DFT results

HSE gives the (10-10) facet of La-Zn-Al compound La2Zn3Al6 (P-62m) (6.7 Å thick film) a work function of 3.69 eV. GGA-PBEsol gives the (010) surface of Mg3Ga2Al (Ibam) (21.3 Å film) (remark: doubtful) a work function of 3.61 eV. r2SCAN+D3(BJ) predicts that a (100)-oriented beta-Cu4Ti surface (4.5 Å thick film) has a work function of 4.59 eV. LDA predicts that the (110) facet of Mg-Hf-Ni-Cu compound MgHfNiCu (F-43m) (8.8 Å thick film) has a work function of 3.60 eV. MS1 gives the (10-10) surface of RuAl6Si2 (P-62m) (5.8 Å film) a work function of 3.98 eV. GGA-PBEsol predicts that the (11-20) facet of Sr-Rh-Ag compound Sr6Rh2Ag (P-31m) (11.0 Å thick film) has a work function of 2.44 eV. r2SCAN+D3(BJ) gives the (100) surface of Y2Au2Bi (P4/mbm) (11.8 Å film) a work function of 3.60 eV. HSE gives the (10-10) facet of scandium copper germanide ScCuGe (P-62m) (5.6 Å thick film) a work function of 3.25 eV. r²SCAN gives a (010)-oriented NbTa2AsP2 surface (Amm2) (5.0 Å thick film) a work function of 4.40 eV. MVS gives the (110) facet of Ce-Ag-Cd compound CeAgCd2 (Fm-3m) (5.0 Å thick film) a work function of 3.55 eV. r2SCAN+SOC predicts that the (11-20) facet of hafnium titanium indium nitride HfTiInN (P-3m1) (7.9 Å thick film) has a work function of 3.47 eV. GGA-PBEsol gives the (001) surface of Sc3GeS2 (Immm) (22.3 Å film) a work function of 2.83 eV. LDA gives the (100) surface of NbRu3 (I4/mmm) (5.8 Å film) a work function of 4.89 eV. N12 gives the (110) facet of Ru-Fe-Ga compound Ru4FeGa5 (P4/mmm) (8.4 Å thick film) a work function of 4.39 eV. r²SCAN predicts that the (010) facet of zirconium tantalum carbide ZrTa2C3 (C2/c) (9.6 Å thick film) has a work function of 3.22 eV. r²SCAN gives the (110) facet of rhodium oxide RhO2 (Pa-3) (6.8 Å thick film) a work function of 5.69 eV.